Computed values

TaWNb2 (Fm-3m) by DFT-r2SCAN -> average DOS within approximately ±0.2 eV of the Fermi level 1.015 states/eV per atom, mean carrier speed at the Fermi energy 6.313 10⁵ m/s, polycrystalline shear modulus in the Voigt-Reuss-Hill approximation 55.52 GPa, Young's modulus E in the Hill approximation 153.3 GPa, C11 316.7 GPa, C12 162.9 GPa
infinite-layer CuCaO₂, +2% (100) biaxial strain by PBE+D3(BJ) -> average DOS within approximately ±0.2 eV of the Fermi level 0.181 states/eV per atom, mean carrier speed at the Fermi energy 6.570 10⁵ m/s, E_strained − E_unstrained 5.238 meV/atom
Li3Ga2 (R-3m), +5.4% shear strain between [0001] and [11-20] by DFT-r2SCAN -> average DOS within approximately ±0.2 eV of the Fermi level 0.175 states/eV per atom, Drude plasma energy ħω_p averaged over directions 5.675 eV, direction-averaged ρλ 15.69 10⁻¹⁶ Ω m², E_strained − E_unstrained 3.980 meV/atom, tangential stress 1.716 GPa
Rh₃Hf (Pm-3m) by DFT-PBEsol -> average DOS within approximately ±0.2 eV of the Fermi level 0.900 states/eV per atom, mean carrier speed at the Fermi energy 4.274 10⁵ m/s, polycrystalline shear modulus in the Voigt-Reuss-Hill approximation 126.4 GPa, Young's modulus E in the Hill approximation 324.4 GPa, C11 356.7 GPa, C12 195.3 GPa